Simulation summary

wurtzite ZnO (No. 186), Sb substituting for Zn, charge state +2, 1 unpaired electron; DFT-r2SCAN; on-site IFC of Sb (softest axis): 22.9 eV/Å²; middle eigenvalue of the on-site force-constant matrix of Sb: 24.9 eV/Å²; Sb self-force constant along the stiffest principal axis: 24.9 eV/Å²